First-principles data

rVV10 run on CuSiO3 in Pmma, No. 51, Cu-site vanadium, V doping level: 25% (remark: not the ground state) finished: net spin magnetisation per cell = 3.927 Bohr magnetons, maximum site-projected spin moment = 1.552 Bohr magnetons
r2SCAN run on LaIrO4 in P21/c, No. 14, Rh_Ir, 1-in-4 replacement finished: length of lattice vector a = 7.591 Å, length of lattice vector b = 5.594 Å, unit-cell parameter c = 7.645 Å, mean distance between the dopant and its 6 nearest neighbours = 2.004 Å, change in cell volume per atom = 0.241 %
MACE-MPA-0 (machine-learned potential) run on CaPd6Cu6 in C2/m, No. 12, V_Cu^0 (site 1 of 2), supercell size: 26 atoms, reference: pure elements finished: formation enthalpy = 1.24 eV
PBEsol run on Rh2Co3 in I4/mmm, No. 139, (101) surface, slab thickness = 10.3 Å finished: near-Fermi-level density of states (DOS, window half-width ≈ 0.2 eV) = 1.412 states/eV per atom, spin polarisation of the electronic states near the Fermi level = -21.15 %, maximum site-projected spin moment = 1.913 Bohr magnetons
SOGGA run on SrNiRuGe2 in F222, No. 22 finished: V/N = 17.8 A^3/atom
r2SCAN run on KAgOsCl6 in P312 finished: length of lattice vector a = 6.732 Å, unit-cell parameter c = 6.569 Å
HSEsol run on CaZn3Al in I4mm, No. 107, (100) surface, slab thickness = 6.2 Å finished: near-Fermi-level density of states (DOS, window half-width ≈ 0.2 eV) = 0.489 states/eV per atom
rVV10 run on Sb4Te3SeBr4 in P3m1, No. 156 finished: isotropic shear modulus μ (Hill approximation) = 14.08 GPa, aggregate Young's modulus Y (VRH) = 35.95 GPa, single-crystal elastic constant C11 = 57.02 GPa, single-crystal elastic constant C12 = 17.24 GPa, single-crystal elastic constant C13 = 16.89 GPa, single-crystal elastic constant C33 = 33.28 GPa
r2SCAN+rVV10 run on Ti2Mo2S5Te3 in P3m1, neutral S vacancy (site 3 of 5), 36-atom cell finished: near-Fermi-level density of states (DOS, window half-width ≈ 0.4 eV) = 0.319 states/eV per atom
PBEsol run on Mg8Rh2Au in C2/m, No. 12, (001) surface, slab thickness = 6.2 Å finished: near-Fermi-level density of states (DOS, window half-width ≈ 0.2 eV) = 0.494 states/eV per atom
r2SCAN+SOC run on Mg2Y3Sc in P4/mmm, (101) surface, 13.9 Å film finished: near-Fermi-level density of states (DOS, window half-width ≈ 0.2 eV) = 1.428 states/eV per atom
r2SCAN+rVV10 run on Cr5Ir in P4/mmm, No. 123, Ni_Ir, 1-in-4 replacement (remark: doubtful) finished: near-Fermi-level density of states (DOS, window half-width ≈ 0.4 eV) = 0.545 states/eV per atom, spin polarisation of the electronic states near the Fermi level = 70.55 %, net spin magnetisation per cell = 13.14 Bohr magnetons, maximum site-projected spin moment = 2.681 Bohr magnetons
r2SCAN+SOC run on CsRbPdSe2 in Imm2, (010) surface, 7.6 Å film (remark: doubtful: it includes the strain energy of another functional's geometry) finished: specific surface energy = 0.39 J/m²
HSE06 run on Co11Pb5 in Pm-3m (remark: doubtful: it includes the strain energy of another functional's geometry) finished: heat of formation = 0.41 eV per atom
LDA run on Y4Ga2O in I4/mmm, No. 139, (100) surface, slab thickness = 11.2 Å finished: E_vac − E_F = 3.19 eV
HISS+SOC run on Sr2PtIn6 in P-3m1, No. 164, (10-10) surface, slab thickness = 11.2 Å (remark: doubtful: it includes the strain energy of another functional's geometry) finished: specific surface energy = 0.50 J/m²
PBEsol+DMFT run on SrRhSn in P4/nmm, No. 129, (100) surface, slab thickness = 9.0 Å finished: largest long-lived d-shell local moment in the paramagnetic state = 0.036 Bohr magnetons, highest instantaneous on-site magnetic moment of the d electrons = 1.121 Bohr magnetons, effective mass enhancement = 1.044
SevenNet-l3i5 (machine-learned potential) run on Gd2Ti2O7 pyrochlore, Sr_Gd, 1-in-8 replacement finished: substitution energy = 2.92 eV
HSE06 run on FeVO4-IV, neutral vanadium-on-Fe antisite defect, supercell size: 24 atoms (remark: not the ground state; doubtful) finished: calculated largest energy gap near the Fermi level = 1.137 eV, calculated energy gap between occupied and unoccupied states = 1.137 eV, net spin magnetisation per cell = 15 Bohr magnetons, maximum site-projected spin moment = 4.192 Bohr magnetons; vs observed: undoped FeVO4 (P-1): optical gap = 2.1 eV
r2SCAN run on Pd2Si in P4/nmm, No. 129, Al_Si, 1-in-8 replacement finished: near-Fermi-level density of states (DOS, window half-width ≈ 0.4 eV) = 0.149 states/eV per atom
r2SCAN run on NiCu2Al3 in P4/mmm, No. 123, Co_Cu, 1-in-8 replacement finished: near-Fermi-level density of states (DOS, window half-width ≈ 0.4 eV) = 0.259 states/eV per atom
r2SCAN run on HfAuAg in P4/mmm, No. 123 finished: V/N = 18.3 A^3/atom
HSE06 run on fluorite-type PtSn2, (110) surface, slab thickness = 11.4 Å finished: E_vac − E_F = 4.56 eV
SOGGA run on LaNi6Ge4 in P-6m2, As substituting for Ge (9-fold site), 1 in 12 finished: near-Fermi-level density of states (DOS, window half-width ≈ 0.4 eV) = 0.590 states/eV per atom